crystal; symmetry; case; functional; result
tetragonal Ba6SiGeO10; I-42m, No. 121; -; HSE06@PBE; calculated VBM–CBM gap 4.93 eV
Heusler Rh2CuSn; -; (001) in-plane biaxial strain of +1.2%; DFT-LDA; "density of electronic states g(E) within roughly 0.2 eV on either side of the Fermi level 0.365 states/eV per atom; average band velocity magnitude at EF 5.430 10⁵ m/s; strain-induced change in total energy 2.329 meV atom⁻¹; ⟨σ∥⟩ (tension positive) 2.353 GPa"
ZrNbTi2Si4; Pmmm; -; DFT (PBEsol); density of electronic states g(E) within roughly 0.2 eV on either side of the Fermi level 0.569 states/eV per atom
orthorhombic V10Fe2CdSn3; Pmmm, No. 47; -; DFT (PBE); largest local magnetic moment (spin contribution) 2.020 μ_B